Computed values

[PBEsol on HSE06 geometries] 4H-SiC in P63mc, P on C's site next to interstitial H, 4H polytype, charge +1, spin 1/2, on the hexagonal site of C, about Cs symmetry, nucleus: C with 4 Si at 1.85 to 1.89 Å, 3.69 Å from the atom with the most spin (remark: this charge is never the stable one): isotropic HFCC for ¹³C = 29.2 MHz, ¹³C anisotropic hyperfine parameter b (A∥ = a + 2b) = 2.97 MHz, net unpaired spin inside the atomic Voronoi polyhedron = 0.032 electrons